Simulation summary

We ran r2SCAN meta-GGA on RhRbTe2 (space group R-3m, No. 166) and found that its incompressibility is 45 GPa.
When AlGaCu (space group R-3m, No. 166) is calculated with r2SCAN meta-GGA, the incompressibility is 102 GPa.
When Re2WRuNi2O11F (space group Amm2, No. 38) is calculated with r2SCAN meta-GGA, the incompressibility is 204 GPa.
We ran r2SCAN+rVV10 on Be4Zn2SeS5 (space group Cm, No. 8) and found that its incompressibility is 89 GPa.
We ran GGA-PBEsol on AlZn2 (space group P-3m1, No. 164) and found that its incompressibility is 86 GPa.
When TaHfAlSr3O9 (space group P3m1, No. 156) is calculated with r2SCAN meta-GGA, the incompressibility is 179 GPa.
We ran r2SCAN meta-GGA on Ta4SiB5 (space group Cmcm, No. 63) and found that its incompressibility is 286 GPa.
We ran r2SCAN meta-GGA on Be2Co4NaAs2 (space group P4/mmm, No. 123) and found that its incompressibility is 47 GPa.
We ran r2SCAN meta-GGA on Nb4Sr3O12 (space group Im-3, No. 204) and found that its incompressibility is 185 GPa.
We ran r2SCAN+U on NiTiP2O8 (space group C2/m, No. 12) and found that its incompressibility is 101 GPa.
When Cu4LaCa (space group Imm2, No. 44) is calculated with r2SCAN meta-GGA, the incompressibility is 64 GPa.
When K2Ca5S2 (space group P-3m1) is calculated with r2SCAN+rVV10, the incompressibility is 18 GPa.
We ran r2SCAN meta-GGA on Zr32N43 (space group C2/m) and found that its incompressibility is 184 GPa.
When Ca4MgTeSe4 (space group I4/m) is calculated with r2SCAN+rVV10, the incompressibility is 52 GPa.
When Ti3KN4 (space group P63/mmc, No. 194) is calculated with r2SCAN meta-GGA, the incompressibility is 182 GPa.
We ran r2SCAN meta-GGA on Os4Th3Si4 (space group Immm, No. 71) and found that its incompressibility is 174 GPa.